DFT results

| formula | space group | system | functional | result |
|---|---|---|---|---|
| tetragonal Mo9PtTiCu | P4mm, no. 99 | lattice fixed to that of Mo9PtNiCu | DFT (PBEsol) | avg. NN distance r_NN 2.680 angstrom; avg. NN distance at the Ti site (12 neighbors) 2.804 angstrom |
| Pt3PdGe4 | Pm | +2% uniaxial strain along [010], other dimensions held | r2SCAN meta-GGA | avg. NN distance r_NN 2.491 angstrom; minimum first-shell distance around Pd 2.491 angstrom; maximum first-shell bond length around palladium 3.035 angstrom |
| trigonal Hf3Ru3BiAs2 | P3, no. 143 | +4.5% biaxial strain in (0001), no Poisson relaxation | DFT (PBEsol) | avg. NN distance r_NN 2.669 angstrom; minimum first-shell distance around As 2.569 angstrom; maximum first-shell bond length around arsenic 2.778 angstrom |
| MoSe2 | - | atomically thin sheet, +3% in-plane biaxial strain | DFT (PBE) | avg. NN distance r_NN 2.565 angstrom; thickness excluding van der Waals radii 3.275 angstrom; minimum first-shell distance around Mo 2.565 angstrom; maximum first-shell bond length around molybdenum 2.565 angstrom |
| monoclinic Co2AlBi | P21, no. 4 | under uniaxial strain of +1% in the [010] direction, other dimensions fixed | DFT (PBE) | avg. NN distance r_NN 2.487 angstrom; minimum first-shell distance around Al 2.405 angstrom; maximum first-shell bond length around aluminum 2.805 angstrom |
| monoclinic ordered YSc0.5In0.5N2 | P2/m, no. 10 | -1.5% biaxial strain in (010), no Poisson relaxation | DFT (PBEsol) | avg. NN distance r_NN 2.305 angstrom; minimum first-shell distance around In 2.327 angstrom; maximum first-shell bond length around indium 2.367 angstrom |
| ZrPtSe3Te | - | sheet, -1% biaxial strain in its plane | DFT (PBEsol) | avg. NN distance r_NN 2.565 angstrom; thickness excluding van der Waals radii 3.542 angstrom; minimum first-shell distance around Pt 2.514 angstrom; maximum first-shell bond length around platinum 2.672 angstrom |
| MnSTe | P-6m2 | on the lattice of ReSTe | rev-vdW-DF2 | avg. NN distance r_NN 2.474 angstrom; avg. NN distance at the Mn site (6 neighbors) 2.474 angstrom |
| orthorhombic VMoSi4 | F222, no. 22 | lattice fixed to that of TiMoSi4 | DFT (PBEsol) | avg. NN distance r_NN 2.508 angstrom; avg. NN distance at the V site (14 neighbors) 2.790 angstrom |
| tetragonal Au4VO4 | I-42m, no. 121 | under uniaxial strain of +3% in the [001] direction, other dimensions fixed | DFT (PBEsol) | avg. NN distance r_NN 1.970 angstrom; minimum first-shell distance around O 1.736 angstrom; maximum first-shell bond length around oxygen 1.736 angstrom |
| hexagonal La2AgCuSi2 | P-6m2, no. 187 | under uniaxial strain of +1.6% in the [0001] direction, other dimensions fixed | DFT (PBEsol) | avg. NN distance r_NN 2.699 angstrom; minimum first-shell distance around Si 2.450 angstrom; maximum first-shell bond length around silicon 2.450 angstrom |
| PtSe2 | - | atomically thin sheet | DFT (PBE) | avg. NN distance r_NN 2.528 angstrom; thickness excluding van der Waals radii 2.617 angstrom; lattice parameter a 3.747 angstrom; avg. NN distance at the Pt site (6 neighbors) 2.528 angstrom |